DFT results

With TASK, we obtain for V_O near the a-HfO2/a-In3GaZn2O8 interface (d_int = 0.5 Å (in a-In3GaZn2O8, from interface #2)) (remark: one site in one model; shallow levels aren't counted; the defect moves or rebonds away from this site; a lower structure may be missing) a most stable charge state over the full E_F range of the a-In3GaZn2O8 bandgap of 2 e. With DFT-r2SCAN, we obtain for V_O near the a-Al2O3/a-In3GaZn2O8 interface (interface 2, depth 2.8 Å into a-In3GaZn2O8, CN(Ga) = 1, CN(In) = 1, CN(Zn) = 1) (remark: one site in one model; shallow levels aren't counted; includes a wider rearrangement of the stack; a lower structure may be missing) a most stable charge state over the full E_F range of the a-In3GaZn2O8 bandgap of 2 e.